Compound, Case, Theory, Remark, Net spin on the atom (in its Voronoi cell) [electrons]
monoclinic HfO₂, "complex of Ca substituting for Hf and the Li interstitial, charge 0, spin 1/2, about C1 symmetry, nucleus: Hf with 7 O at 2.04 to 2.24 Å, 3.43 Å from the atom with the most spin", PBEsol on HSE06 geometries, this charge is never the stable one, -0.003